r²SCAN predicts that orthorhombic Cu₂NiO₃ in #59 has a maximum magnetic moment on an individual atom of 1.57 Bohr magnetons, a μ_0M of 0.00 T and an energy of the lowest non-ferromagnetic order relative to the ferromagnetic state of -105 meV per magnetic atom.
LDA predicts that tetragonal Hf₂Ni in #140 has a D_calc of 13.81 g/cm³, an energy above the convex hull of competing phases of -13 meV/atom and a density of states at the Fermi energy of 0.96 per eV per atom.